DFT results

[DFT (r2SCAN)] tetragonal CaMg8Al4 in I4/mmm: absolute value of the nuclear quadrupole coupling constant of aluminum = 2.24 MHz, highest nuclear quadrupole resonance frequency of aluminum = 0.614 MHz
[DFT (r2SCAN)] orthorhombic BaZnSn4 in Cmcm: CIELAB lightness = 82, a* (CIELAB colour) = 1, b* = 3, C* (CIELAB color) = 3